DFT results

DFT-HSE06 run on TiWO5(010) surface (space group Cm, #8), 3.8 Å film finished: mean nearest-neighbour distance = 1.757 Å, distance between the top and bottom atomic planes of the slab = 3.070 Å, closest atom–atom distance = 1.687 Å